DFT results

Compound & Space group & Case & Functional & Enthalpy of formation [eV per atom] \\
\hline
monoclinic Zr$_{2}$TiSn$_{2}$Se$_{10}$ & C2/m & sheet, layer count 1 & r2SCAN+D3(BJ) & -0.95 \\